PBEsol run on L12 Au3Cu, ε_biax = +0.5% in the (001) plane finished: calculated band gap Eg = 0.0 eV; vs experiment: unstrained Au3Cu (ordered L1_2, Pm-3m): band gap = 0 eV (metallic, no gap)
LDA run on ordered Ge0.25Si0.75O2 (space group C2, monoclinic) finished: calculated band gap Eg = 4.7 eV